| crystal | system | method | remark | result |
|---|---|---|---|---|
| a-WO₃ with 4.1 OH/nm² (W native oxide model) | MoO2Cl2 adsorbed on a full inhibitor layer of ethanol (bound by EtOH + OH* → C2H5O* + H2O; 3.4 per nm²), 1.46 nm² cell, gas at 10 Pa | transition-state theory on r²SCAN+rVV10 | not checked against measurements; one patch of a glass that a learned potential made; with estimated vibrations | common logarithm of the fraction of sites occupied by the intact molecule at equilibrium at 400 °C, disregarding reactions -7.5 |
| HN(CH₃)₂* → N(CH₃)₂* + H* on the Si-terminated C54-TiSi₂(111) surface | - | harmonic transition-state theory on optB88-vdW//rev-vdW-DF2 | the same calculation in rev-vdW-DF2 missed its lab check on barriers | base-10 logarithm of the forward reaction rate constant in s⁻¹ at 200 °C 5.0; base-10 logarithm of the forward reaction rate constant in s⁻¹ at 300 °C 6.3; base-10 logarithm of the forward reaction rate constant in s⁻¹ at 400 °C 7.3; 300 °C reverse rate constant per site at unit coverages, log10(k/s⁻¹) 4.3; log10 of the reactive sticking probability at 300 °C -2.3 |